Calculated properties

formula; method; remark; result
a-Si0.7Zn0.3O1.7; r2SCAN with HSE06's shift; a learned potential made the glass; "calculated Tauc band gap 4.72 eV; RI at 633 nm 1.556"
amorphous Si64Ba36 oxide; r2SCAN+rVV10; a learned potential made the glass; "density 3.767 g/cm3; Young's modulus (Y) 57.1 GPa; average cation coordination number 5.36; mean bond length ⟨d⟩ 2.259 Å; energy of formation -3.14 eV per atom"